DFT results

- Si(110) covered with hydrogen except at the reacting site, band of the bend of GeH bonded to Ge and two Si (2 modes per cell) at the reacting site after the step SiH2Cl2(g) → SiHCl2* + H* (at two bonded surface atoms (bare Ge and bare Ge)), 1.3 nm² cell: r2SCAN+rVV10 (remark: the product may have lower forms) harmonic wavenumber of the band's lowest mode 579 cm-1, harmonic wavenumber of the band's highest mode 588 cm-1
- alpha-cristobalite SiO2 (101) surface carrying 4.9 × 10¹⁴ single silanols/cm², band of the rock of CH3 bonded to N (the 3rd highest in wavenumber of 5 such; 2 modes per cell) at the reacting site after the step O-H* + SiMe2(NMe2)2 → O-SiMe(NMe2)2* + CH4, 1.6 nm² cell: r2SCAN+rVV10 (remark: such values missed their lab check in r2SCAN+rVV10; the product may have lower forms) harmonic wavenumber of the band's lowest mode 1165 cm-1, harmonic wavenumber of the band's highest mode 1175 cm-1